Computed values

Q: What does r2SCAN give for zinc-blende ZnTe?
A: The length of lattice vector a is 6.113 Å, the mass per unit volume is 5.613 g/cc and the mean nearest-neighbour distance is 2.647 Å.
As measured, ZnTe (F-43m) has a = 6.1 Å (300 K) and a density of 5.636 g/cm³ (300 K).

Task: estimate the PBE+U result for KCoAlF₆ (Imma).
Answer: length of lattice vector a 7.133 Å, b-axis length 7.168 Å and c-axis length 10.20 Å

Q: What does PBEsol give for MoSeO₄ (P2/m) (under 7.5 GPa)?
A: The length of lattice vector a is 4.542 Å, the b-axis length is 3.205 Å, the c-axis length is 4.542 Å, the mass per unit volume is 5.998 g/cc and the mean nearest-neighbour distance is 1.953 Å.

Q: What does PBE+D3(BJ) give for MoSeS (P-3m1)?
A: The length of lattice vector a is 3.210 Å, the c-axis length is 24.81 Å, the mass per unit volume is 6.207 g/cc and the mean nearest-neighbour distance is 2.464 Å.